Computed values

r2SCAN+rVV10 predicts that the reaction O-VO(OiPr)2* + H2O → O-V(OH)2(OiPr)2* (addition across a double bond; following O-H* + VO(OiPr)3 → O-VO(OiPr)2* + iPrOH; the grafted V is bonded to one O of the surface) on hydroxylated (101) surface of α-cristobalite SiO2, 4.9 OH nm⁻², all single silanols (surface supercell of 1.63 nm²) (remark: not checked against measurements; a higher saddle may lie on the way) has a forward reaction barrier from the adsorbed state of 1.01 eV, an ETS relative to separated reactants of 0.28 eV and an activation energy of the reverse reaction of 0.15 eV.